With r²SCAN+rVV10, we obtain for a surface Si atom (bonded to 4 Co and 2 Si, and to O of the adsorbate; 3.1 Å below the adsorbate-free surface's top heavy atom) beside reacted O3 (split into 2 × O (on Si) and O (on Co and Si)) on bare CoSi2(111), ending in a Si-Co-Si trilayer (coverage 0.91 per nm²) (remark: other products may be lower) a min. Si-Co bond distance of 2.22 Å, a maximum Si–Co bond length of 2.45 Å, a shortest Si–Si bond length of 2.56 Å, a maximum Si–Si bond length of 2.62 Å and a Si–O bond length to the adsorbate of 1.81 Å.